* bare C54-TiSi2(001), C atom (bonded to F, and to 2 Si and 2 Ti of the surface) of intact adsorbed CF, coverage 0.64 per nm²: RPBE ΔSCF on r2SCAN+rVV10 geometries (remark: not checked against measurements; the thin slab distorts; the surface is metastable, as it has a lower form; at best metastable, as a reacted form is lower) core-level C 1s binding-energy shift (relative to C bonded to 4 H in gaseous CH4, after adding the adsorbate-free surface's work function) -2.44 eV
* AlCTa₂ (P6₃/mmc), potassium diffusion via vacancies, on Al's site, paired with a vacancy of Al: r2SCAN (remark: this method missed its lab check) activation energy of diffusion at a fixed vacancy concentration 0.49 eV
* gas-phase ion-pair formation e⁻ + SbH2(OtBu) → SbH(OtBu)⁺ + H⁻ + e⁻: PBE0-D3(BJ)//ωB97X-D3(BJ) (remark: not checked against measurements) thermochemical threshold energy at 0 K 9.45 eV
* (101) surface of α-cristobalite SiO₂ with a single-silanol density of 4.9 nm⁻², surface O atom (bonded to Si, and to Mn of the adsorbate; accepting an H bond from O; 0.4 Å below the adsorbate-free surface's top heavy atom) beside the adsorbed product of the step O-H* + Mn(EtCp)2 → O-Mn(EtCp)* + EtCpH, coverage 0.61 per nm²: PBEsol ΔSCF on r2SCAN+rVV10 geometries (remark: its lab check passed, but had no case like this; the product may have lower forms) core-level O 1s binding energy (from the vacuum level of the adsorbate-free surface, calibrated to one measured line) 536.29 eV, core-level O 1s binding-energy shift (relative to the substrate's own line) -1.66 eV
* HfO₂ on Si(001) with a nitrided SiO₂ interfacial layer, mean line of the regular Hf atoms inside the amorphous HfO2 in a stack: HSE06 ΔSCF (remark: one small model of the interface) difference of the Hf 4f binding energy from that of gaseous HfF4 (the solid's counted from the valence band maximum of Si, and the gas's from the vacuum level) -8.55 eV
* cation-codoped polar orthorhombic Hf₀.₅Zr₀.₅O₂ containing Y (6.25% of cation sites) and Ta (6.25% of cation sites), (001) film at -2% biaxial strain, one quasi-random Hf14Zr14Y2Ta2O64 cell, uniform polarization reversal with the polar and spacer layers swapping roles: r2SCAN (remark: the same calculation in r2SCAN+rVV10 missed its lab check; real films switch at far lower fields) intrinsic coercive field from the path's steepest slope (forward) 13.6 MV/cm, intrinsic coercive field from the path's steepest slope (backward) 13.4 MV/cm
* reaction NbF₅(thf)(g) + e⁻ → NbF₅⁻(g) + THF(g), thf: tetrahydrofuran: r2SCAN-D4//ωB97X-D3(BJ) (remark: not checked against measurements) thermochemical threshold energy at 0 K -0.40 eV
* gaseous iPrCpH, name: 1-isopropylcyclopentadiene: G0W0@ωB97X-D3(BJ)//ωB97X-D3(BJ) binding energy of occupied level 1 (counted from the highest, with levels of like energy grouped) 8.2 eV, binding energy of occupied level 2 (counted from the highest, with levels of like energy grouped) 10.7 eV, binding energy of occupied level 3 (counted from the highest, with levels of like energy grouped) 11.6 eV, binding energy of occupied level 4 (counted from the highest, with levels of like energy grouped) 11.9 eV, binding energy of occupied level 5 (counted from the highest, with levels of like energy grouped) 12.4 eV, binding energy of occupied level 6 (counted from the highest, with levels of like energy grouped) 13.1 eV
* shorted capacitor of wurtzite AlN (0001) on Pt(111) and under Ti-ended TiN(111), 8 cation planes thick, fcc Pt and rock-salt TiN strained to fit the film, abrupt single-domain model, polarized away from the top interface, planes counted from the interface that the polarization points away from: r2SCAN+rVV10 (remark: not checked against measurements) out-of-plane polar cation-anion offset in cation plane 7 0.61 Å, out-of-plane polar cation-anion offset in cation plane 8 0.65 Å
* diffusion of Sb along the (101̄1)[12̄10] symmetric tilt GB in hcp Ru: PBEsol (remark: the same calculation in r2SCAN missed its lab check) energy of the substitutional Sb above the most stable state of Sb there 0.00 eV, energy of the pair of substitutional Sb and a vacancy on Ru sites above the most stable state of Sb there 1.49 eV
* isolated Bi adatom on Au(111): r2SCAN+rVV10 distance to the nearest Au atom (at its lowest site) 2.72 Å, height above the clean surface's outermost atom (at its lowest site) 2.04 Å, Bader charge (at its lowest site) 0.55 e, magnitude of its Hirshfeld spin moment (at its lowest site) 0.00 μB, energy in the hcp hollow less that in the fcc hollow 0.146 eV
* gas-phase oxidative addition Pt(acac)2 + N2H4 → Pt(acac)2(NH2)2, acac: acetylacetonate: PW6B95-D3(BJ)//ωB97X-D3(BJ) (remark: the same calculation in ωB97M-V missed its lab check on transition metals' reaction enthalpies) reaction enthalpy at 298 K -1.2 kJ/mol
* a-InGaZnO (In:Ga:Zn = 1:2:1), Ga atom (bonded to 5 O and 1 H; to 4 O without the defect; 1.81 Å from the defect) at interstitial H (charge -1; as H on metal; nearest metals Zn at 1.6 Å, Ga at 1.8 Å, Ga at 2.6 Å, Ga at 3.2 Å and In at 3.2 Å): HSE06 on r2SCAN geometries (remark: such values missed their lab check; a learned potential made the glass; usually not the lowest form at this charge; includes a lasting rearrangement of the glass; the sign means little, as η is near 1) quadrupole coupling C_Q of ⁷¹Ga 11.7 MHz
* wet-etch step in which aqueous OH⁻ and N(CH₃)₄⁺ together break the Si-O bond of the SiO₂ model Si(OH)F₂-OSi(OH)₃, 3 further explicit waters, etchant at 1 mol/L, its parts already together, associative path: B3LYP-D4/C-PCM (remark: this method missed its lab check) Gibbs energy rise at 25 °C (between the two points that set ωB97M-V's barrier) 61.8 kJ/mol
* AlF₃, PKA on the Al sublattice, α-AlF3 structure, bonded to 6 F, 176-atom cell at 0 K, kicked about 3° off [0001], 52° from pointing at a bonded neighbour, on a line that passes 1.4 Å from the F atom 1.1 Å ahead, one trajectory after a recoil of 9.09 eV: r2SCAN molecular dynamics distance of the struck atom from its site (at 35.54 fs) 1.42 Å, distance of the struck atom from its site (at 55.97 fs) 1.58 Å, distance of the struck atom from its site (at 80.49 fs) 1.69 Å, distance of the struck atom from its site (at 121.35 fs) 1.76 Å, distance of the struck atom from its site (at 182.65 fs) 1.96 Å
* bare (111)-oriented aluminum surface, ordered monolayer of the phosphonic acid C11H23O3P (R-PO(OH)2 → RPO3H* + ½ H2, R = undec-10-enyl), 4.84 molecules per nm², 1 per cell: BEEF-vdW on rev-vdW-DF2 geometries (remark: this kind of calculation missed its lab check; such changes were mostly too negative; a thicker slab binds a little more weakly) change in work function on coating -1.67 eV
* sinoite (N₂OSi₂), phosphorus replacing silicon next to carbon replacing nitrogen (P_Si–C_N), charge -1, spin 1/2, about C1 symmetry, nucleus: Si with 1 O at 1.63 Å and 3 N at 1.71 to 1.74 Å, 3.0 Å from the atom with the most spin: DD-PBE0 on HSE06 geometries (remark: this charge is never the stable one) net spin on the atom (in its Voronoi cell) 0.011 electrons
* amorphous Ga-Zn oxide (Ga:Zn = 2:1), Zn atom (bonded to 4 O at 1.89 to 2.03 Å), defect-free, quenched sample 5: HSE06 on r2SCAN geometries (remark: such values missed their lab check; a learned potential made the glass) quadrupole coupling C_Q of ⁶⁷Zn -23.5 MHz
* Ru2Al3 (I4/mmm), Os2Al3-type structure, in tension along [110], other stresses relaxed: r2SCAN true tensile stress (at 1% tensile strain) 3.17 GPa, true tensile stress (at 2.5% tensile strain) 7.64 GPa, true tensile stress (at 5% tensile strain) 14.3 GPa, true tensile stress (at 7.5% tensile strain) 19.9 GPa
* Sn(OH)₃-NHSn(OH)₃ + HF reaction in water (Sn–N cleavage, cluster model of an oxidized Sn nitride surface), 3 further explicit waters, etchant at 1 mol/L, a path on which the metal first binds the new group: ωB97M-V/C-PCM//B3LYP-D4 (remark: this method missed its lab check; includes the metal's uptake of water; the metal may hold too few waters; forms with a further bridge, which can be much lower, were left out) Gibbs energy of the intermediate relative to the separated reactants (with the bond whole and a new group other than water on the metal, 25 °C) -140.2 kJ/mol, Gibbs energy of the second transition state relative to the separated reactants (Sn-N breaks and H transfer, 25 °C) -70.9 kJ/mol, Gibbs energy of the product complex relative to the separated reactants (25 °C) -149.1 kJ/mol
* amorphous InGaZnO₄, O atom (bonded to 2 In, 1 Ga and 1 Zn; 3.05 Å from the defect) at an O vacancy holding one H (charge -1; as H on metal; the missing O was bonded to 2 Ga and 1 Zn; nearest metals Ga at 1.5 Å, Ga at 1.5 Å, Zn at 2.0 Å, Zn at 3.8 Å and In at 3.8 Å): r2SCAN (remark: such values missed their lab check; a learned potential made the glass; metals trap two of the electrons, and in HSE06 such forms are almost never as stable as charge +1) quadrupole coupling C_Q of ¹⁷O 2.59 MHz, field-gradient asymmetry η 0.83
* rutile O₂Ti, palladium replacing titanium (Pd_Ti), charge +1, spin 1/2, about C1 symmetry, nucleus: O with 2 Ti at 1.93 to 1.97 Å and 1 Pd at 1.96 Å, 3.89 Å from the atom with the most spin: r2SCAN on HSE06 geometries (remark: a lower, rearranged state exists) quadrupole coupling eQVzz/h of ¹⁷O -5.97 MHz, net spin on the atom (in its Voronoi cell) 0.044 electrons
* Si₂₇C₁₈O₄₅H₅₄ model of porous organosilicate glass (SiCOH) with two methyls for every three silicon atoms, one NO molecule, at one cell's bottleneck, centred 2.6 Å from the nearest atom of the undisturbed glass, closest contact N to H 2.72 Å: rev-vdW-DF2 on r2SCAN+rVV10 geometries (remark: not checked against measurements; the glass is a bond-switching model; the search can miss sites where the gas takes an electron or reacts; the top is approximate, as no saddle converged) barrier to permeation (highest point of the easiest path through the glass, relative to the free gas) -0.14 eV, barrier to diffusion (highest point of the easiest path through the glass, relative to the lowest site) 0.10 eV
* amorphous indium-zinc oxide (1:3 In:Zn), Zn atom (bonded to 4 O; 3.19 Å from the defect) at an O vacancy holding two H (charge +2; as one H on metal and a hydroxyl; the missing O was bonded to 4 Zn; nearest metals Zn at 1.9 Å, Zn at 1.9 Å, Zn at 2.1 Å, Zn at 3.2 Å and Zn at 3.4 Å): LAK on r2SCAN geometries (remark: such values missed their lab check; a learned potential made the glass) quadrupole coupling C_Q of ⁶⁷Zn -25.3 MHz
* zinc-blende GaAs (F-43m), interstitial N, net spin 1 μB at charge 0 and 0 μB at charge -1: HSE06 (remark: such barriers missed their lab check, and real ones can be far lower) classical capture barrier from the configuration-coordinate curves (electron capture at charge 0) 0.00 eV, Marcus capture barrier (electron capture at charge 0) 0.00 eV, Marcus capture barrier (hole capture at charge -1) 0.15 eV
* Pd2Si (P-62m): r2SCAN mean Bader charge of Pd -0.38 e
* ordered Hf₀.₅Zr₀.₅O₂ (Pc), hydrogen in an interstitial position next to fluorine replacing oxygen (Hᵢ–F_O), on the O site with 1 Hf + 2 Zr neighbours at a mean 2.11 Å, net spin 1 μB at charge -1 and 0 μB at charge -2: HISS (remark: one charge is never the lowest (negative U); from an extrapolated curve; such values missed their lab check) relaxation energy (charge -2, from the geometry of charge -1) 2.40 eV
* wurtzite AlN (P6₃mc), osmium replacing aluminum (Os_Al), charge 0, spin 1/2, about Cs symmetry, nucleus: Al with 4 N at 1.88 to 1.91 Å, 3.25 Å from the atom with the most spin: HSE06 (remark: the isotropic part lacks core polarization) principal ²⁷Al hyperfine value (smallest in size) 10.3 MHz, principal ²⁷Al hyperfine value (middle in size) 10.7 MHz, principal ²⁷Al hyperfine value (largest in size) 12.6 MHz
* the aqueous cleavage of the Si-O bond of Si-OH at a corner of the cage Si4O6, whose other corners bear H (a cluster model of SiO2) by HF2⁻, 3 further explicit waters, etchant at 1 mol/L, associative path: ωB97M-V/C-PCM//B3LYP-D4 (remark: this method missed its lab check) Gibbs energy of the product complex relative to the separated reactants (25 °C) -5.6 kJ/mol
* amorphous gallium-zinc oxide (1:1 Ga:Zn), O atom (bonded to 3 Ga; 3.37 Å from the defect) at interstitial H (charge +1; as a hydroxyl; nearest metals Zn at 2.5 Å, Ga at 2.5 Å, Ga at 2.5 Å, Ga at 2.6 Å and Zn at 2.8 Å): r2SCAN (remark: such values missed their lab check; a learned potential made the glass; includes a lasting rearrangement of the glass) quadrupole coupling C_Q of ¹⁷O 6.28 MHz, field-gradient asymmetry η 0.23
* germanium (100) surface in the 2×1 reconstruction with one hydrogen atom at each end of every dimer, etch step (*Ge)2(*GeH)Ge(OH) + HF(g) → (*Ge)2GeF(OH) + *GeH2 (HF breaking the Ge-Ge dimer bond), 1.28 nm² cell: rev-vdW-DF2//r2SCAN+rVV10 (remark: r2SCAN+rVV10 missed its lab check on barriers) activation barrier (from the adsorbed state) 1.38 eV, transition-state energy (relative to the separated reactants) 0.74 eV, reverse barrier 1.29 eV
* 4H-SiC (P63mc), Al on Si's site next to Si on C's site, on the quasi-cubic site of C and the quasi-cubic site of Si, net spin 1 μB at charge 0 and 0 μB at charge -1: r2SCAN (remark: the pair isn't bound at some charges; such values missed their lab check) emission width at 0 K (electron capture at charge 0) 0.39 eV, emission width at 0 K (hole capture at charge -1) 0.36 eV